crystal  case  theory  remark  result
SiF$_{2}$CH$_{3}$(ads) → SiFCH$_{3}$(ads) + F(ads) on the Ru(0001) surface  -  rev-vdW-DF2  not checked against measurements  reaction energy (each species adsorbed separately) 0.69 eV
Mo(110) with 3.6×10¹⁴ I/cm² on its terrace  etch step *MoI + *I → MoI2(g) (the Mo is an adatom, and takes I from the terrace), periodic surface cell, 1.12 nm² in area  r2SCAN+rVV10  not checked against measurements; other bonds change too; the open-shell product is less sure  reaction energy (to the separated products) 6.18 eV; desorption energy of the gaseous product 6.16 eV; desorption energy of the gaseous product (from its lowest adsorbed form found) 6.38 eV
CCN(ads) → C2(ads) + N(ads) on the Rh(211) surface  -  RPBE//rev-vdW-DF2  not checked against measurements  reaction energy (each species adsorbed separately) -0.50 eV
N$_{2}$_ad → 2 N_ad on Ir(111)  -  rev-vdW-DF2  not checked against measurements  reaction energy (each species adsorbed separately) -0.07 eV
H-covered Si$_{0.5}$Ge$_{0.5}$(001), 2×1 reconstructed  reaction H* + H* → H2(g) (recombinative desorption) at the two atoms of one dimer (Si-H and Si-H), slab model with a 2.46 nm² lateral cell  r2SCAN+rVV10  not checked against measurements; one random arrangement of the alloy  reaction energy (to the separated products) 2.16 eV; reaction energy (to the adsorbed products, before desorption) 2.12 eV; desorption energy of the gaseous product 0.04 eV
amorphous SiO$_{2}$ film surface with an areal OH density of 4.1/nm²  reaction O-H* + Ru(tmm)(CO)3 → O-Ru(CO)3(tmm·H)* (Ru(tmm)(CO)3 = tricarbonyl(trimethylenemethane)ruthenium), 1.45 nm² of surface per supercell  rev-vdW-DF2//r2SCAN+rVV10  not checked against measurements; one patch of a glass that a learned potential made; the reference surface relaxed to a lower form; the slab has a lower form  reaction energy (from the separated reactants to the adsorbed products) -0.95 eV
NCCHO(ads) → CHCN(ads) + O(ads) on the Cu(111) surface  -  r2SCAN+rVV10//rev-vdW-DF2  not checked against measurements  reaction energy (each species adsorbed separately) -0.37 eV
W(110) (clean surface)  reaction AlEt3 → AlEt2* + Et* (AlEt3 = triethylaluminium) at a full inhibitor layer of (dimethylamino)trimethylsilane (bound by SiMe3(NMe2) → SiC5H14N* + ½ H2; 2.0 per nm²), 1.48 nm² of surface per supercell  r2SCAN+rVV10  not checked against measurements  reaction energy (from the separated reactants to the adsorbed products) -1.40 eV